Simulation summary

At the hybrid DFT (HSE06) level, a (11$\bar{2}$0) slab of LaFe (space group #166) (3.9 Å thin film) (remark: doubtful: it includes the strain energy of another functional's geometry) shows a surface energy of 0.9 J/m².
According to r²SCAN+rVV10, oxygen-site nitrogen (N$_{O}$) (4-fold site) in HgWO$_{4}$ (space group #15) (1-in-16 replacement) (remark: doubtful: it includes the strain energy of another functional's geometry) has a substitution energy of 4.3 eV.
According to DFT (PBEsol), antimony-site tellurium (Te$_{Sb}$) (site 3 of 4) in GaAl$_{4}$AsSb$_{4}$ (space group #160) (1-in-28 replacement) has a calculated gap between filled and empty levels of 0.000 eV.
At the PBEsol+SOC level, a (10$\bar{1}$1) slab of Co (space group #191) (9.8 Å thin film) shows a magnetic moment of 1.7 μB per atom.